First-principles data

tetragonal AgAu intermetallic in P4/mmm by PBE -> volume 17.7 Å³ per atom
orthorhombic Ge₃Si₃N₈ in Imm2 by SCAN -> calculated widest gap near the Fermi level 2.492 eV, calculated gap between filled and empty levels 2.492 eV
cubic HfSr₂SiO₆ in Fm3̄m by HSE06@PBE -> calculated smallest direct gap 6.201 eV
vacancy-ordered double perovskite rubidium hexachloroplatinate, Se_Cl, 16.7% Se substitution by PBEsol -> net spin moment of the cell 1 μB, largest spin moment on one atom 0.490 μB
monoclinic PbSnBr₄ (lead tin bromide) in C2/m by WC -> mean electron effective mass 0.43 electron masses
monoclinic InGa₂P₃ (indium gallium phosphide) in P2₁, V_P× (site 3 of 3), 24-atom simulation cell by r2SCAN -> mean outward shift of the defect site's first shell of neighbours -0.096 Å, largest shift of a host atom 0.489 Å
GeSe (germanium selenide), Sb_Ge in a sheet, 1 out of 16 by PBEsol -> substitution energy 0.93 eV
NaGa4 in I4/mmm, neutral Na vacancy, 25-atom cell, Ga-rich by PBEsol -> formation energy 0.58 eV
cubic NaCu₂ intermetallic in Fd3̄m, La_Na, 1 out of 8 by r2SCAN+SOC -> density of states within about 0.4 eV of the Fermi level 0.338 states/eV per atom
rhombohedral Al₂B₃N₅ in R3m, Si_B (site 1 of 3), 1 out of 12 by PBEsol -> substitution energy 1.39 eV
hexagonal Ni₆Cd₂HgPb₃ intermetallic in P6̄m2 by r2SCAN (remark: doubtful: it includes the strain energy of another functional's geometry) -> energy of mixing from Ni2CdPb and Ni2HgPb in the P-6m2 structure 2.858 meV/atom
L12 Au3Ag in Pm-3m, (111) surface, 9.4 Å film by AM05 (remark: doubtful) -> density of states within about 0.2 eV of the Fermi level 0.231 states/eV per atom
hexagonal hafnium diboride, Oᵢ×, B-rich limit, 24-atom supercell by r2SCAN (remark: doubtful) -> formation energy 2.09 eV
triclinic Au₂Rb₂IBr₅ in P1 by PBE -> hole mass (harmonic mean over directions) 0.230 m_e
tetragonal MgZrRuIn intermetallic in P4mm, (110) face, film 11.6 angstroms in thickness by PBEsol -> density of states within about 0.2 eV of the Fermi level 0.713 states/eV per atom
Ta2O5 in Cmmm, W substituting for Ta, 25% W by HSE03 -> calculated widest gap near the Fermi level 2.596 eV, calculated gap between filled and empty levels 0.000 eV [measured: undoped Ta2O5 (phase not stated): band gap = 3.9 eV]
SnSi4C5 in P3m1 by PBE -> shear modulus (Hill average) 150.1 GPa, Young's modulus (Hill average) 355.6 GPa, elastic constant C11 411.1 GPa, elastic constant C12 88.68 GPa
ScAg2 in I4/mmm, (100) surface, 3.6 Å film by PBE -> mean distance to the nearest neighbour 2.821 Å, distance between the film's outermost nuclei 1.655 Å, shortest distance between two atoms 2.821 Å
trigonal TiZrS₃Se in P3m1, Sb_Zr, 1 out of 4 by rev-vdW-DF2 -> substitution energy 4.79 eV
HfZrNbN3 in I4mm, (110) surface, 4.5 Å film by PW91 -> work function 2.29 eV
tetragonal NbW₂CrP₂ (niobium tungsten chromium phosphide) in P4mm, W_Nb×, 24-atom supercell, elemental reference states by r2SCAN -> formation energy 0.84 eV
rhombohedral BiSbTe₃ in R3m, two-dimensional crystal, 2L by PBE+D3(BJ) (remark: doubtful) -> electron affinity 4.31 eV
trigonal MgZnO₂ (magnesium zinc oxide) in P3m1, V_Zn×, 36-atom supercell, elemental reference states by PBEsol -> formation energy 5.78 eV
tetragonal BaCu₂As₂ (barium copper arsenide) in I4/mmm, (101) face, film 3.9 angstroms in thickness by r2SCAN -> density of states within about 0.2 eV of the Fermi level 0.333 states/eV per atom